[HSE] Zn_Mo defect in a free-standing 2H-MoTe2 monolayer (remark: a charge is only barely stable): highest stable charge = 1 e, lowest stable charge = -2 e
[rev-vdW-DF2//r²SCAN+rVV10] Si(100)(2×1)-H, one H atop each dimer atom, etch step (*Si)2(*SiH)SiF + HF(g) → (*Si)2SiF2 + *SiH2 (HF breaking the Si-Si dimer bond; biaxially strained by -2%), 1.14 nm² surface cell (remark: r2SCAN+rVV10 missed its lab check on barriers): activation barrier (from the adsorbed state) = 1.41 eV, transition-state energy (relative to the separated reactants) = 1.08 eV, reverse barrier = 2.44 eV
[ωB97M-V//ωB97X-D3(BJ)] gas-phase reaction Hf(CH3)2Cp2 + Si(NH2)4 → Hf(CH3)(NH2)Cp2 + Si(CH3)(NH2)3, second reactant: a molecular model of an amino group; surface modeled: silicon nitride (remark: not checked against measurements; another of the model's groups binds in the highest saddle, which may lie too low): activation enthalpy at 298 K (from separated reactants, singlet path) = 84.2 kJ/mol
[ωB97M-V//ωB97X-D3(BJ)] gaseous MoCpBr⁻, doublet, anion of: bromo(cyclopentadienyl)molybdenum: electronic energy of the sextet relative to the doublet = 0.27 eV
[RPBE//rev-vdW-DF2] reaction Sc(Me-amd)Cp2(g) + 4 [Al(CH3)2Cl]2(g) → Al3Sc(s) + AlCp(g) + 4 Al(CH3)Cl2(g) + 17/5 CpH(g) + CH3NCCH2(g) + HCN(g) + 59/5 H2(g), Me-amd: N,N'-dimethylacetamidinate (remark: this method missed its lab check, putting depositions too far uphill): electronic reaction energy = 17.11 eV, reaction free energy with each gas at 1 bar (200 °C) = 4.57 eV, reaction free energy with each gas at 1 bar (300 °C) = 2.46 eV, reaction free energy with each gas at 1 bar (400 °C) = 0.36 eV
[r²SCAN+rVV10] isolated Ir atom on suspended single-layer h-BN with a V_B defect whose 3 nearest-neighbour atoms are replaced by O, adatom at its adsorption site, supercell with 71 sheet atoms: highest filled level relative to the vacuum (on the atom's side) = -4.65 eV, lowest empty level relative to the vacuum (on the atom's side) = -3.20 eV
[r²SCAN+rVV10] adsorption system of TaF5 on hydroxylated ZrO2(-111) (monoclinic phase), 4.5 bridging OH nm^-2, intact molecule, surface coverage 0.75 nm^-2 (remark: a bond of the surface opens): net Bader charge on the adsorbate = -0.34 e, vacuum level shift on adsorption = 0.88 eV
[RPBE//r²SCAN+rVV10] bare TiC(100), etch step HBr(g) → Br (on 1 Ti) + H (on 1 C) (HBr breaking its H-Br bond), 1.21 nm² cell (remark: not checked against measurements): reaction energy (from the separated reactants to the product) = -0.74 eV
[RPBE ΔSCF on r²SCAN+rVV10 geometries] Mo(110) slab with a p(2×1) array of O adatoms in threefold-coordinated hollows (½ monolayer), Ti atom (bonded to 4 Cl, and to 2 O of the surface) of intact adsorbed TiCl4, surface coverage 0.89 nm⁻² (remark: not checked against measurements; partly dissociated, with a bond stretched by over 18%; at best metastable, as a reacted form is lower; less sure for a transition metal in a compound): core-level Ti 2p3/2 binding-energy shift (relative to Ti bonded to 4 Cl in gaseous TiCl4, after adding the adsorbate-free surface's work function) = -4.01 eV
[LAK on r²SCAN geometries] a-InGaZnO (In:Ga:Zn = 1:4:1), O atom (bonded to 2 In and 2 Ga; 3.58 Å from the defect) at an O vacancy holding two H (charge +2; as one H on metal and a hydroxyl; the missing O was bonded to 1 In and 2 Ga; nearest metals Ga at 1.6 Å, Ga at 2.0 Å, In at 2.6 Å, Ga at 3.2 Å and Ga at 3.3 Å) (remark: such values missed their lab check; a learned potential made the glass): quadrupole coupling C_Q of ¹⁷O = 1.52 MHz
[HSE06 on r²SCAN geometries] amorphous InGaZnO4 of low density (5.53 g/cm³), O atom (bonded to 3 In and 1 Zn at 1.98 to 2.40 Å), defect-free, quenched sample 6 (remark: such values missed their lab check; a learned potential made the glass): quadrupole coupling C_Q of ¹⁷O = 4.14 MHz
[B2GP-PLYP-D3(BJ)//ωB97X-D3(BJ)] the gas-phase dissociative electron attachment e⁻ + GaCl2(OtBu) → GaCl(OtBu) + Cl⁻ (remark: not checked against measurements): thermochemical threshold energy at 0 K = 0.67 eV
[transition-state theory on rev-vdW-DF2//r²SCAN+rVV10] bare TiN(100), reaction Zr(NMe2)4 → C8H23N4Zr* + H* (by C-H scission, on the surface's metal atoms; Zr(NMe2)4 = tetrakis(dimethylamido)zirconium), 1.16 nm² cell, gas at 10 Pa (remark: this method missed its lab check on sticking probabilities; assumes that the H is carried off; crowded by its periodic images): log10 of the net rate per site in s⁻¹, ignoring competing reactions (150 °C) = 2.8, log10 of the net rate per site in s⁻¹, ignoring competing reactions (250 °C) = 4.0, log10 of the net rate per site in s⁻¹, ignoring competing reactions (350 °C) = 4.1, log10 of the net rate per site in s⁻¹, ignoring competing reactions (450 °C) = 4.0
[RPBE//rev-vdW-DF2] NO* → N* + O* on Si-terminated CoSi2(111) (remark: not checked against measurements; the surface itself rearranges): reaction energy (each species adsorbed separately) = -1.11 eV
[GGA-PBEsol] PdTeI (No. 131), r2SCAN-relaxed structure (remark: without dispersion, so weakly bound layers or chains may lie too far apart): product ρλ of resistivity and mean free path (constant mean free path, along a) = 140 ×10⁻¹⁶ Ω m², product ρλ of resistivity and mean free path (constant mean free path, along c) = 10.1 ×10⁻¹⁶ Ω m², product ρλ of resistivity and mean free path (constant mean free path, from the conductivity's mean over directions) = 26.4 ×10⁻¹⁶ Ω m²
[r²SCAN+rVV10] wurtzite-structure AlN containing 4.17 at.% beryllium and 4.17 at.% tin relative to total cations, zero stress, one Al44Be2Sn2N48 special quasirandom structure (SQS): longitudinal sound speed along c at open circuit = 10.71 km/s
[HSE06 on r²SCAN+rVV10 geometries] calcium and tantalum co-doped GaN, rocksalt phase, at 8.33% and 4.17% of the cation sites, respectively, zero stress, one Ga42Ca4Ta2N48 special quasirandom structure (SQS) (remark: this method missed its lab check): calculated band gap (counting any defect levels) = 2.25 eV
[r²SCAN-D4//ωB97X-D3(BJ)] reaction of Si(CH3)4 with HCOOH to form Si(CH3)3(OCHO) and CH4 in the gas phase: reaction enthalpy at 298 K = -110.9 kJ/mol
[r²SCAN+rVV10] amorphous HfO2 film surface carrying 6.7 fluorine atoms per nm², ligand transfer F* + Hhfac → hfac* + HF, which hands hfac to a top Hf atom (originally bonded to 5 F and 1 O), 1.19 nm² surface cell (remark: this method missed its lab check on barriers; a higher saddle may lie on the way; a lower path may exist; one patch of a glass that a learned potential made; the barrier may be largely the molecule's release from another site; the surface is metastable, as it has a lower form): activation barrier (from the adsorbed state) = 1.05 eV, transition-state energy (relative to the separated reactants) = -0.36 eV, reverse barrier (from the adsorbed products) = 0.08 eV, overall barrier (largest rise from any state to a later one, desorption included) = 1.05 eV
[r²SCAN ΔSCF] amorphous In-Ga-Zn oxide (In:Ga:Zn = 1:2:1), O atom (neighbours Ga at 1.93 Å (which has 4 O), In at 2.18 Å (5 O), In at 2.24 Å (6 O), In at 2.24 Å (5 O); 2.46 Å from the defect) at an O vacancy holding one H (charge +1; as H on metal; the missing O was bonded to 1 In, 2 Ga and 1 Zn; nearest metals Ga at 1.8 Å, In at 2.0 Å, Ga at 2.5 Å, Zn at 2.6 Å and Ga at 3.7 Å) (remark: not checked against measurements; a learned potential made the glass; without the cell's charged background, about 0.2 eV higher per unit of positive charge): core-level O 1s binding-energy shift (relative to its element's mean in the defect-free film) = 0.91 eV
[TASK on r²SCAN geometries] GaAs (space group F-43m) doped with 3.4×10²⁰ cm⁻³ Si occupying 1.56% of the As sublattice, without spin-orbit coupling, periodic arrangement of neutral dopant atoms, undoped bulk r2SCAN cell dimensions (remark: not checked against measurements): dopant scattering potential for holes (rms matrix element times cell volume, between states 0.48 Å⁻¹ apart and 0.20 eV from the band edge) = 57 eV Å³
[r²SCAN+rVV10] free-standing (10-10) film of 3 cation layers cut from hexagonal (P-3m1) La2O3, indices based on a 3.9 × 3.9 × 6.1 Å unit cell, bare surfaces (remark: not checked against measurements): spacing between cation layers 1 and 2 (counted from the surface, mean of both faces) = 3.368 Å
[r²SCAN] substitutional boron on an ruthenium site in a-Ru50Ta50, average over sites (remark: this method missed its lab check; a learned potential made the glass; some hops differ from the host atom's; only 2 sites gave a value; sites were chosen for an easy hop of the host's atom): activation energy of the vacancy hop relative to Ru's own (barrier difference less binding) = 0.39 eV
[r²SCAN] an O vacancy holding two H in amorphous In-Ga-Zn oxide (In:Ga:Zn = 2:1:3), mean over sites (remark: a learned potential made the glass; not checked against measurements; the RPA puts such levels lower in energy): transition level below conduction band (+2/0) = -0.87 eV, transition level below conduction band (+2/0, after any downhill hop at each charge) = -0.85 eV
[RPBE ΔSCF on r²SCAN+rVV10 geometries] gaseous bis(cyclopentadienyl)dimethylhafnium (HfCp2Me2), C atom (bonded to 3 H and Hf; one of 2 alike), free molecule (remark: its lab check passed, but lacked some of these elements): core-level C 1s binding energy (from the vacuum level, calibrated to one measured line) = 288.41 eV, core-level C 1s binding-energy shift (relative to C bonded to 4 H in gaseous CH4) = -2.43 eV
[r²SCAN] RbGa7 intermetallic (No. 166), r2SCAN-relaxed structure: product ρλ of resistivity and mean free path (constant mean free path, along a) = 35.5 ×10⁻¹⁶ Ω m², product ρλ of resistivity and mean free path (constant mean free path, along c) = 237 ×10⁻¹⁶ Ω m², product ρλ of resistivity and mean free path (constant mean free path, from the conductivity's mean over directions) = 49.5 ×10⁻¹⁶ Ω m²
[CCSD(T)//ωB97X-D3(BJ)] gas-phase dissociation HfEt(NMe2) → Hf(NMe2) + C2H5 (remark: not checked against measurements; the spin-orbit correction may lower a closed shell slightly too much): bond dissociation energy at 0 K = 2.85 eV
[PBEsol ΔSCF on HSE06 geometries] atomistic model 3 of SiO2 on the (001) surface of silicon, O atom (bonded to 2 Si at 1.62 to 1.64 Å with an angle of 132°; 3.4 Å from the defect's centre; 1.6 Å into the Si from the interface) at a Si dangling bond (backed by three Si, a model of the Pb1 centre) (charge 0; spin moment 1 μB; 1.1 Å into the Si from the interface) in a stack (remark: atoms' shifts narrowly missed their lab check; one small model of the interface): initial-state part of the O 1s shift (relative to the same atom without the defect) = 0.01 eV, final-state (screening) part of the O 1s shift (relative to the same atom without the defect) = -0.08 eV
[r²SCAN] h-BN-like Al0.75Sc0.25N with 4.17% Lu substitution on the cation sublattice, layers constrained to be planar, zero stress, one Al34Sc12Lu2N48 special quasirandom structure (SQS) (remark: not checked against measurements): energy relative to the wurtzite phase = 129.4 meV per formula unit
[LAK] SrRh2Ge2 (strontium rhodium germanide) (No. 139), r2SCAN-relaxed structure: mean Fermi velocity = 7.21 ×10⁵ m/s
[r²SCAN+rVV10] indium-doped wurtzite AlN (8.33% of cation sites), (0001) monodomain film, in-plane biaxial strain +2%, a single quasi-random Al44In4N48 configuration (remark: not checked against measurements): piezoelectric constant e33 = 1.82 C/m², piezoelectric constant e31 = -0.48 C/m², piezoelectric constant e15 = -0.21 C/m², piezoelectric constant e31,f of a clamped film = -1.08 C/m²
[HSE06 on r²SCAN geometries] Si3Ge:As (P-4m2, [As] = 7.5×10²⁰ cm⁻³, 6.25% of Ge sites), non-SOC calculation, ordered alloy host at its undoped r2SCAN lattice constants, periodic neutral impurity array (remark: this method missed its lab check; the sampled k-points may miss some valleys): optical effective mass (undoped host with as many electrons in jellium) = 0.428 m_e, unscreened plasma energy (undoped host with as many electrons in jellium) = 1.56 eV